DFT results

Ge2TeSe, 2D form, +1% uniaxial strain along the shortest lattice vector
functional: GGA-PBE
in-plane lateral strain: -0.651 %

CrFeI4 (Cm)
functional: DFT-LDA
magnetic moment per atom: 1.31 Bohr magnetons per atom

V3WO8 (Cmmm)
functional: GGA-PBEsol
ρ_calc: 6.378 g/cm^3
average distance from each atom to its closest neighbor: 1.921 angstrom
lattice constant a: 6.467 angstrom
lattice constant b: 6.558 angstrom
c: 5.706 angstrom
W-site bond length averaged over the 6 nearest neighbours: 1.941 angstrom

alpha-AgF2 (Pbca), -3% uniaxial deformation along [100], cell otherwise fixed
functional: LAK
near-Fermi-level density of states (DOS, window half-width ≈ 0.4 eV): 0.537 states/eV per atom

Ti2GeO6 (C2)
functional: GGA-PBE
min. optical phonon freq. at Γ (imag. as negative): 82.86 cm-1

Zr2Pb3O7 (I4/mmm), at p = 3 GPa
functional: r²SCAN
lattice constant a: 4.129 angstrom
c: 20.91 angstrom
ρ_calc: 8.534 g/cm^3
average distance from each atom to its closest neighbor: 2.183 angstrom
minimum first-shell distance around Zr: 2.065 angstrom
longest Zr–neighbour distance in the first coordination sphere: 2.115 angstrom

Al3GaO6 (R3), +2% biaxial strain in the (0001) plane, other dimensions held
functional: GGA-PBEsol
CBM effective mass: 0.35 m₀

Pt3CoGeSi3 (Pm)
functional: GGA-PBEsol
near-Fermi-level density of states (DOS, window half-width ≈ 0.2 eV): 0.297 states/eV per atom

Ca2SrPBi (P4/mmm)
functional: DFT-LDA
min. optical phonon freq. at Γ (imag. as negative): 50.81 cm-1

rock-salt TiN (Fm-3m)
functional: WC
near-Fermi-level density of states (DOS, window half-width ≈ 0.2 eV): 0.411 states/eV per atom
mean magnitude of the group velocity on the Fermi surface: 7.197 10⁵ m/s

HfTiPb2O6 (P4/mmm)
functional: r²SCAN
calculated lowest direct bandgap: 2.020 eV

Al2InSb2As (Imm2)
functional: PET-OMat-S (machine-learned potential)
volume per atom: 29.8 Å^3/atom

CuSe (P4/nmm), +1.6% uniaxial deformation along [110]
functional: PBE+D3(BJ)
calculated bandgap: 0.00 eV

Sn2Si4C5Ge (Pm)
functional: r²SCAN
lattice constant a: 4.596 angstrom
lattice constant b: 3.184 angstrom
c: 10.86 angstrom
ρ_calc: 5.042 g/cm^3
average distance from each atom to its closest neighbor: 1.987 angstrom
conventional unit-cell parameter β: 91.15 °

Sn2Cu3Ag3 (Pm), shear strain of +4.5% between the [010] and [100] directions
functional: WC
near-Fermi-level density of states (DOS, window half-width ≈ 0.2 eV): 0.289 states/eV per atom

AlCr2B2 MAB phase, -0.5% isotropic strain within the (100) plane
functional: GGA-PBEsol
volume per atom: 9.2 Å^3/atom